DFT results

compound	system	method	remark	result
diffusion of Cu within the plane of the Σ3 (112)/[1-10] symmetric tilt GB of FCC Al	-	DFT-r2SCAN	this method missed its lab check; may depend on the cell's width	minimum activation energy over directions, referenced to bulk diffusion -0.58 eV; difference between grain-boundary and bulk activation energies plus segregation energy (lowest-barrier direction) -0.81 eV
amorphous Ga-Zn oxide (Ga:Zn = 1:2)	Zn atom (bonded to 2 O and 2 H; to 4 O without the defect; 1.64 Å from the defect) at an O vacancy holding two H (charge 0; as two H on metals; the missing O was bonded to 1 Ga and 3 Zn; nearest metals Zn at 1.6 Å, Ga at 1.9 Å, Zn at 1.9 Å, Zn at 3.0 Å and Zn at 3.2 Å)	HSE06 on r2SCAN geometries	such values missed their lab check; a learned potential made the glass	⁶⁷Zn C_Q -19.5 MHz
a free-standing (001) film of 2 cation layers cut from tetragonal (P42/nmc) HfO2	indexed on a 3.6 × 3.6 × 5.2 Å cell, with 2 H2O taken up on each face per 25 Å² cell	LDA on r2SCAN+rVV10 geometries	not checked against measurements; the film left that phase as it relaxed, and what it became depends on the search	surface excess energy per unit area relative to the parent crystal and gaseous H2O at 0 K, averaged over both sides -0.674 J/m²; energy above the monoclinic bulk (space group P21/c), with H2O referenced to the free molecule at 0 K -420.4 meV per cation
Ru(0001) slab with H adatoms in threefold fcc sites at full monolayer coverage	O atom (in CH3O; bonded to C, and to 3 Ru of the surface) of reacted HCHO (turned into CH3O (with H from the slab, on Ru)), at a coverage of 0.99/nm²	PBEsol ΔSCF on r2SCAN+rVV10 geometries	not checked against measurements; other products may be lower	O 1s XPS chemical shift referenced to O bonded to C in the free HCHO molecule after addition of the adsorbate-free surface's work function -2.92 eV
melt-quenched amorphous InGaZnO4 (quench rate 270 K/ps)	O atom (bonded to 2 In and 2 Zn; 3.86 Å from the defect) at interstitial H (charge -1; as H on metal; nearest metals In at 1.8 Å, In at 2.8 Å, Zn at 3.1 Å, Ga at 3.1 Å and Zn at 3.3 Å)	DFT-r2SCAN	such values missed their lab check; a learned potential made the glass; usually not the lowest form at this charge	NQCC C_Q for ¹⁷O 2.98 MHz; quadrupole asymmetry parameter η 0.79
adsorbate-free Ir(111)	surface Ir atom (bonded to 9 Ir, and to C of the adsorbate; 0.1 Å above the adsorbate-free surface's top heavy atom; one of 2 alike) beside intact adsorbed RuCp2, at a coverage of 0.98/nm²	r2SCAN on r2SCAN+rVV10 geometries	partly dissociated, with a bond stretched by over 18%; at best metastable, as a reacted form is lower	initial-state Bader charge of Ir (no core hole) 0.08 e; final-state Bader charge of Ir, including the core-hole charge -0.10 e
In-Ga-Zn oxide (amorphous, 5:1:3 metal atomic ratio)	O atom (bonded to 2 In, 1 Ga and 1 Zn; 3.09 Å from the defect) at an O vacancy (charge 0; the missing O was bonded to 3 In and 1 Ga; nearest metals In at 2.0 Å, In at 2.1 Å, In at 2.3 Å, Ga at 2.6 Å and In at 3.5 Å)	DFT-r2SCAN	such values missed their lab check; a learned potential made the glass; it may ionize in a larger cell	NQCC C_Q for ¹⁷O 2.03 MHz; quadrupole asymmetry parameter η 0.51
AlN	In-for-Al substitution, charge state 0, defect concentration 1×10²⁰ cm⁻³, orientational average	HSE06 (partly with r2SCAN force constants) + T-matrix and Boltzmann transport	the same calculation in r2SCAN missed its lab check	κL (300 K, boundary MFP 20 nm) 29.9 W/mK; κL (300 K, boundary MFP 100 nm) 62.0 W/mK; κL (300 K, boundary MFP 1000 nm) 94.7 W/mK
gaseous CH2FBr	name: bromofluoromethane	r2SCAN-D4//ωB97X-D3(BJ)	this method's mean absolute error is over its lab check's limit	first vertical ionization energy 10.74 eV
Al(C2H5)3 adsorbed on Al-terminated θ-CuAl2(001) precovered with 1.1 acac per nm²	1.83 nm² cell, acac: acetylacetonate	rev-vdW-DF2	the surface itself rearranges; it may split as it lands	minimum Al-Al bond length between adsorbate and surface 2.67 Å; closest C(ads)–Al(surf) contact 2.21 Å; maximum Al-C bond length within the adsorbate 2.23 Å; longest intra-adsorbate C-C bond length 1.54 Å
N adsorbed on Ge(100)-(2×1):Cl, one Cl per dimer atom	surface coverage 0.78 /nm²	rev-vdW-DF2//r2SCAN+rVV10	not checked against measurements; distant slab atoms move, so it may depend on the cell's size; a bond of the surface opens	adsorption energy E_ads (negative = exothermic) -4.04 eV; binding energy relative to ½ N2 (negative = more stable than ½ N2) 1.12 eV
In-Ga-Zn oxide (amorphous, 1:2:1 metal atomic ratio)	In atom (bonded to 5 O at 2.06 to 2.23 Å), melt-quench model no. 1, without defects	DFT-r2SCAN	such values missed their lab check, which had only other elements; a learned potential made the glass	¹¹⁵In quadrupole coupling C_Q (eQV_zz/h) -208 MHz; quadrupole asymmetry parameter η 0.66
In-Ga-Zn oxide (amorphous, 2:1:2 metal atomic ratio)	O atom (bonded to 2 In, 1 Ga and 1 Zn at 1.90 to 2.26 Å), melt-quench model no. 4, without defects	HSE06 on r2SCAN geometries	such values missed their lab check; a learned potential made the glass	NQCC C_Q for ¹⁷O 1.03 MHz
cyclo[CH(Si)CHCHCHCH] adsorbed on Sc/Si-terminated ScSi(010) (axes c < a < b)	-	rev-vdW-DF2	this method missed its lab check; some starts fell apart, so it may be short-lived	formation energy w.r.t. SiH4(g) + CH4(g) + H2(g) 4.72 eV
second transition state in the aqueous cleavage of the Si-H bond of Si(OSiH3)(SiH3)(OH)-H (a cluster model of silicon with oxygen) by water	3 further explicit waters, in pure water, associative path; at this point: Si-H breaks and H transfer	B3LYP-D4/C-PCM	-	Si–H(leaving group) distance 1.737 Å; imag. freq. (abs. value) 954 1/cm
HCN adsorbed on Si-terminated PtSi(011) (axes b < a < c)	-	RPBE//rev-vdW-DF2	the same calculation in rev-vdW-DF2 missed its lab check on binding energies	ΔG of adsorption at 200 °C and a pressure of 10 Pa, harmonic adsorbate model 0.48 eV; ΔG of adsorption at 300 °C and a pressure of 10 Pa, harmonic adsorbate model 0.73 eV; ΔG of adsorption at 400 °C and a pressure of 10 Pa, harmonic adsorbate model 0.98 eV
SiH4 on a (2×1)-O overlayer at threefold hollows on Mo(110), θ_O = 1/2 ML	adsorbed without dissociation, 0.89/nm²	r2SCAN+rVV10	at best metastable, as a reacted form is lower in r2SCAN+rVV10	shortest bond length between an H atom of the adsorbate and an Mo atom of the surface 1.98 Å; largest change in Si–H bond distance upon adsorption 0.069 Å
gas-phase dissociation SnH3(NHtBu)⁻ → SnH3 + NHtBu⁻	-	ωB97M-V//ωB97X-D3(BJ)	not checked against measurements; the ion is at best metastable	dissociation energy at 0 K 1.84 eV
SiO2 glass	one triplet O2 molecule, energetically preferred site in one glass model, centered 3.25 Å from the nearest atom of the unperturbed network, closest approach O–O at 3.23 Å	r2SCAN on r2SCAN+rVV10 geometries	not checked against measurements; a learned potential made the glass; the search can miss sites where the gas takes an electron or reacts	energy of solution from the gas phase (negative if energetically favourable) -0.11 eV
single Au atom on free-standing monolayer 1H-WSe2 with one Se of the top layer substituted by O	-	RPBE on r2SCAN+rVV10 geometries	not checked against measurements	permeation barrier through the sheet from the upper side, relative to the adsorption site where the atom lands 4.86 eV; through-layer migration barrier for an atom landing on the lower face, relative to its landing site 4.93 eV
amorphous In-Ga-Zn oxide (In:Ga:Zn = 3:1:1)	O atom (bonded to 2 In, 1 Ga and 1 Zn at 1.89 to 2.39 Å), defect-free, quenched sample 1	LAK on r2SCAN geometries	such values missed their lab check; a learned potential made the glass	NQCC C_Q for ¹⁷O -3.33 MHz
SiCl2SiCl3* → SiCl3* + SiCl2* on the Si-terminated (10-11) surface of hexagonal MoSi2	-	rev-vdW-DF2	not checked against measurements	ΔE of reaction with adsorbates at infinite separation -0.75 eV
the gas-phase dissociative electron attachment e⁻ + RhF2 → RhF + F⁻	-	B2GP-PLYP-D3(BJ)//ωB97X-D3(BJ)	not checked against measurements	thermochemical threshold Eth(0 K) 1.01 eV
β-phase Si3N4(0001) (areal densities: OH 6.0 nm⁻², NH 6.0 nm⁻²)	ordered monolayer of the aminosilane C10H17NSi (O-H* + R-SiMe2(NMe2) → O-SiMe2R* + HNMe2, R = phenyl), areal density 2 nm⁻², 1-molecule supercell	rev-vdW-DF2	not checked against measurements	ΔE_rxn per molecule (vs uncoated surface + gas, negative if favourable) -1.14 eV; energy change per unit area on reaction of the gas with the uncoated surface (negative if energy is released) -2.3 eV/nm²